DFT results

1. a single Rh adatom at an A step (with a square microfacet), with Ti in every second site of its edge, of Rh(111): transition-state theory on PBEsol (remark: the same calculation in r2SCAN+rVV10 missed its lab check on barriers; the added element's arrangement is assumed) downhill hop rate across the step edge, per path, 25 °C 0.0051 s⁻¹, downhill hop rate across the step edge, per path, 100 °C 4.5 s⁻¹, downhill hop rate across the step edge, per path, 250 °C 10000 s⁻¹, downhill hop rate across the step edge, per path, 400 °C 730000 s⁻¹